Simulation summary

| compound | space group | system | functional | remark | result |
|---|---|---|---|---|---|
| diamond cubic elemental silicon | - | Pt$_{\mathrm{i}}$, charge 0, atom: Si with 4 Si at 2.31 to 2.52 Å and 1 Pt at 2.40 Å, 2.4 Å from the defect | r2SCAN ΔSCF | such values missed their lab check; one k-point can split like atoms by about 0.3 eV; the frozen core may make Si's shifts 10 to 20% too large | E$_{B}$(Si 2p) − E$_{B}$(Si 2p, perfect crystal) 0.10 eV; initial-state contribution to the Si 2p core-level shift relative to the perfect crystal 0.19 eV; screening contribution to the Si 2p binding-energy shift with respect to the pristine crystal -0.09 eV |
| wurtzite GaN | P63mc | Fe on Ga's site, neutral, 5 unpaired electrons, 1e20 defects/cm³, averaged over directions | r2SCAN + T-matrix and Boltzmann transport | this method missed its lab check; leaves out scattering by the defect's spin or reorientation | phonon thermal conductivity degradation (T = 300 K) 9.7 %; increase in inverse thermal conductivity at room temperature 0.45 m K/kW |
| a free-standing (101) film of 2 cation layers cut from polar orthorhombic (Pmn21) HfO2 | - | indexed on a 3.4 × 5.1 × 3.8 Å cell, bare, faces named by its polarization as cut | r2SCAN+rVV10 | not checked against measurements; the film left that phase as it relaxed, and what it became depends on the search | ⟨q$_{Bader}$⟩ of cations in cation layer 1 (numbered from the surface that P points to) 2.58 e; ⟨q$_{Bader}$⟩ of cations in cation layer 2 (numbered from the surface that P points to) 2.58 e |
| bare RuAl (110) substrate | - | Ge atom (in GeH2; bonded to 2 H, and to 2 Ru of the surface) of reacted GeH4 (split into GeH2 (on Ru) and 2 × H (on Ru)), adsorption density 1.00 nm⁻² | RPBE ΔSCF on r2SCAN+rVV10 geometries | its lab check passed, but had no case like this; a 3p hole stands in for the 3d one; other products may be lower | Ge 3d5/2 core-level binding energy relative to E$_{F}$ (calibrated against one experimental peak) 28.63 eV |
| deprotonation of [SeO(OH)$_{2}$] to [SeO$_{2}$(OH)]⁻ and H⁺ in aqueous solution | - | - | ωB97M-V/SMD//B3LYP-D4 with 12 explicit outer waters plus a DLPNO-CCSD(T) correction found without them | the same calculation in ωB97M-V/SMD missed its lab check; the method's mean absolute error on like measurements is 1.9 log units | pK_a at 25 °C 2.9 |
| CF3COOH adsorbed on bare α-Al2O3(0001) | - | coverage 0.73 per nm², reacted: split into C2O2F3 (on Al) and H (on O), 1 O-H bond opened | r2SCAN+rVV10 | not checked against measurements; other products may be lower | adsorption energy with surface reaction, referenced to the gas-phase molecule (exothermic negative) -2.65 eV |
| intermediate in the aqueous cleavage of the Si-O bond of Si(CH3)(OCH3)(CH2OC(O)(C(CH3)(=CH2)))-OCH3 by acid hydrolysis with H3O⁺ | - | 3 further explicit waters, etchant at 1 mol/L, associative path; at this point: adduct | B3LYP-D4/C-PCM | - | Si–O(leaving group) distance 1.893 Å |
| orthorhombic Al$_{6}$Re | Cmcm | V$_{\mathrm{Al}}$, Al sublattice, 8g sites | r2SCAN | - | relaxation volume V$_{rel}$ calculated with a supercell of 224 lattice sites 0.1 Å3; separation between the vacancy center and the closest aluminum atom 2.63 Å |
| tetragonal P42/nmc Hf$_{0.5}$Zr$_{0.5}$O$_{2}$ | - | -2% biaxial strain relative to the polar phase's (111) plane, lowest-energy orientation for this phase, one Hf$_{16}$Zr$_{16}$O$_{64}$ SQS cell | r2SCAN+rVV10 | the tetragonal cell is distorted, and is tetragonal only on average | cell volume divided by the number of cation sites 34.24 Å3; mean in-plane stress (tensile positive) 2.3 GPa |
| unsupported 5-cation-layer Hf$_{0.5}$Zr$_{0.5}$O$_{2}$ ($\bar{1}$11) slab cleaved from the monoclinic P21/c phase | - | Hf/Zr in alternate layers, double-sided adsorption, 6 H$_{2}$O per side, cell area 44 Å² | r2SCAN on r2SCAN+rVV10 geometries | the same calculation in r2SCAN+rVV10 missed its lab check | surface energy σ (mean of both faces, relative to the crystal and free H2O at 0 K) -0.90 J/m²; adsorption energy per H$_{2}$O relative to the bare film (negative if favorable) -0.960 eV |
| bare Ru(0001) | - | Ru atom (bonded to 8 C) of intact adsorbed RuCpEt(CO)2, coverage 0.99 per nm² | r2SCAN ΔSCF on r2SCAN+rVV10 geometries | its lab check passed, but had no case like this; at best metastable, as a reacted form is lower; less sure for a transition metal in a compound | Ru 3d5/2 core-level binding energy relative to E$_{F}$ (calibrated against one experimental peak) 280.62 eV; ΔBE(Ru 3d5/2) vs. the substrate peak 0.63 eV; Ru 3d5/2 BE shift from the substrate line (initial-state part only) 0.30 eV; final-state component of the Ru 3d5/2 CLS (referenced to the substrate line) 0.33 eV |
| O vacancy near the interface of SiO$_{2}$ on Si$_{0.75}$Ge$_{0.25}$(001) at the in-plane lattice constant of Si | - | 2.0 Å into the amorphous SiO2 from interface 1, total charge 0, reaction: Si-Si + H2 → Si-H + H-Si | RPBE + transition-state theory with a kT/h prefactor | one path at one site in one model; may include a change elsewhere in the stack; the reactants have a lower arrangement; not checked against measurements | log10 k$_{f}$ (k$_{f}$ in s⁻¹, ZPE-corrected) at 125 °C -10.5; log10 k$_{f}$ (k$_{f}$ in s⁻¹, ZPE-corrected) at 400 °C -0.7 |
| tetragonal AuTl$_{2}$ | I4/mcm | at the r2SCAN equilibrium geometry | r2SCAN + spin-orbit coupling + Boltzmann transport with a constant mean free path | the same calculation in r2SCAN missed its lab check | ordinary low-field Hall coefficient R$_{H}$ for B ∥ a at 295 K (negative for electrons) -2.78 ×10⁻¹⁰ m³/C; low-field ordinary Hall coefficient R$_{H}$ at 295 K for B ∥ c -0.166 ×10⁻¹⁰ m³/C; orientation-averaged normal Hall coefficient at 295 K (low field, negative for n-type conduction) -1.91 ×10⁻¹⁰ m³/C |
| non-crystalline InGaZnO$_{4}$ formed by cooling at 270 kelvin per picosecond | - | In atom (bonded to 5 O; 3.90 Å from the defect) at an O vacancy holding two H (charge 0; as two H on metals; the missing O was bonded to 3 Zn; nearest metals Zn at 1.6 Å, Zn at 2.1 Å, Zn at 2.3 Å, Zn at 3.1 Å and In at 3.7 Å) | r2SCAN | not checked against measurements; a learned potential made the glass; with the core hole its sign may differ | initial-state contribution to the In 1s binding energy shift from the average over In atoms in the defect-free film 0.20 eV; initial-state contribution to the In 1s binding energy shift, referenced to the same atom with no defect present -0.07 eV |
| hexafluorobutadiene adsorbed on bare Ti(0001) | - | 0.84 intact molecules per nm² | r2SCAN+rVV10 | the slab's magnetism is unchecked; the slab's magnetism is probably much exaggerated; at best metastable, as a reacted form is lower in r2SCAN+rVV10 | shortest adsorbate–surface F–Ti distance 2.45 Å; largest change in carbon-fluorine bond length on adsorption 0.025 Å |
| K adatom on a free-standing 1T-HfS$_{2}$ monolayer with a nearest-neighbour S divacancy across the layer, one vacancy in the top and one in the bottom face | - | at the first-order saddle point of the penetration path | r2SCAN+rVV10 | - | energy required to deform the sheet 2.78 eV |
| additional H2O unit in noncrystalline In$_{2}$O$_{3}$ (present as the molecule or as two hydroxyl species) | - | at a site beside a void where it rests at charge 0 as two hydroxyls, with O bonded to In at 2.15 Å, In at 2.17 Å, In at 2.19 Å, and O bonded to In at 2.14 Å, In at 2.17 Å, Fermi level at the conduction band minimum, against water vapour | HISS | a learned potential made the glass; not checked against measurements, and a related check on crystals missed; without dispersion; one site in one model | defect formation energy E^f[X^q] for q = 0 -1.02 eV |
| isolated Li⁰–Mg⁰ atom pair | - | interaction energy as a fraction of the bare internuclear repulsion, lowest state identified | scalar-relativistic r2SCAN | not checked against measurements | screening function at an interatomic distance of 2 Å 0.00471; screening function at an interatomic distance of 2.2 Å 0.00214; screening function at an interatomic distance of 2.4 Å 0.000308; screening function at an interatomic distance of 2.6 Å -0.000893 |
| 4H-carborundum | - | H$_{\mathrm{i}}$–As$_{\mathrm{Si}}$ pair, 4H polytype, charge 0, Cs symmetry, local vibrational mode: the 2nd highest of 3 | r2SCAN | - | harmonic frequency 1462 cm^-1; ω$_{harm}$ (defect H → D) 1076 cm^-1 |
| amorphous SiO$_{2}$ (OH/Si = 1/6, modeled as Si$_{36}$O$_{75}$H$_{6}$) | - | one CO2 molecule, bottleneck geometry for a single cell: centre to nearest atom of the empty glass 2.44 Å, ring composition 10 Si and 10 O, shortest guest–glass separation C···O 2.59 Å | r2SCAN+rVV10 | not checked against measurements; the glass is a bond-switching model | E$_{a}$ for permeation (highest transition state on the easiest route through the glass vs. the free gas) 0.19 eV; E$_{TS}$ − E$_{min}$ for diffusion (TS: highest point of the easiest path through the glass, min: lowest-energy site) 0.72 eV; ZPE correction to the activation energy of permeation 0.04 eV |
| initially clean NiSi(010) (Pnma setting, b the shortest axis) after adsorption of 0.9 H/nm² | - | reaction 1/2 H2(g) → H(surface), 1.13 nm² surface cell | r2SCAN+rVV10 | not checked against measurements; the starting surface has a lower form | mean reaction energy between zero coverage and this coverage -0.67 eV |
| beta-trisilicon tetranitride | - | V$_{\mathrm{N}}$, N site with 3 Si ligands, mean bond length 1.73 Å, net spin moment 0 μB when the charge is +1 and 1 μB when it is 0 | HSE06 | the carrier changes its orbital on the way; such barriers missed their lab check, and real ones can be far lower | non-radiative electron-capture barrier by Marcus theory, starting from charge state +1 0.77 eV; height of the crossing point above the initial-state minimum in the configuration coordinate diagram, hole capture at q = 0 1.30 eV; Marcus hole-capture barrier, q = 0 0.72 eV |
| atomic Br adsorbed on Si-terminated C54-TiSi2(111) precovered with 18.4 Si per nm² | - | 1.36 nm² cell | RPBE//rev-vdW-DF2 | the same calculation in rev-vdW-DF2 missed its lab check on clean surfaces; the surface itself rearranges; the layer rearranges into a lower form than its reference; an adsorbed state may be short-lived; the layer is metastable | adsorption energy, with more negative values meaning stronger binding -3.02 eV; change in adsorbate binding energy from the clean surface (positive = weakened, negative = strengthened) -0.61 eV |
| α-cristobalite SiO2(101) with 2.4 OSiMe3 and 2.4 OH per nm² | - | O atom (in O3; bonded to O, and to C of the surface; accepting an H bond from O) of reacted O3 (turned into CH3O3 (with CH3 from the slab, on Si)), coverage 0.61 per nm² | r2SCAN ΔSCF on r2SCAN+rVV10 geometries | not checked against measurements; one of several forms of this termination; other products may be lower; less sure, as electrons probably drifted into a level that the hole pulls down | core-level O 1s binding-energy shift (relative to O bonded to 2 O in gaseous O3) -8.28 eV; final-state (screening) part of the O 1s shift (relative to O bonded to 2 O in gaseous O3) -2.09 eV |